First-principles data

With DFT (r2SCAN), we obtain for the lutetium iron boride LuFe3B2 [P6/mmm] a shear modulus of 95 GPa and a Young's modulus of 244 GPa.
Calculations on the zirconium tin nitride Zr2SnN [P63/mmc] with DFT (r2SCAN) yield a net moment of 0.00 μB per atom.
Calculations on the lanthanum tin fluoride LaSnF7 [Pmmn] with r2SCAN+rVV10 yield an energy of formation of -3.50 eV per atom.
With DFT (r2SCAN), we obtain for the tantalum vanadium nitride TaV4N5 [C2] a computed band gap of 0.00 eV.
With r2SCANh, we obtain for Al2SiCN2 [P63mc] a volume of 10.3 Å³ per atom.
Calculations on the iron palladium chloride Fe2PdCl8 [C2/m] with r2SCAN+U+rVV10 yield an energy of formation of -0.86 eV per atom.
Calculations on cesium lead fluoride [R3c] with G0W0 from r2SCAN (with r2SCAN's spin-orbit coupling added) yield a computed least direct gap by G0W0 with spin-orbit coupling of 5.17 eV and a computed excess of the least direct gap over the band gap by G0W0 with spin-orbit coupling of 0.02 eV.
With DFT (r2SCAN), we obtain for the calcium platinum silicide Ca5Pt9Si4 [R-3m] an energy of formation of -1.04 eV per atom.
Calculations on Lu2SrO2F4 [P21/c] with hybrid DFT (HSE06) yield a computed least direct gap of 6.59 eV.
With hybrid DFT (HSE06), we obtain for CeBi2O4Se [P4/mmm] a computed band gap of 1.07 eV.
With r2SCAN+U+rVV10, we obtain for the cobalt vanadium oxide CoVO4 [I41md] an energy of formation of -1.77 eV per atom.
Calculations on the osmium chromium germanide Os2CrGe [Fm-3m] with DFT (r2SCAN) yield an energy of formation of -0.02 eV per atom.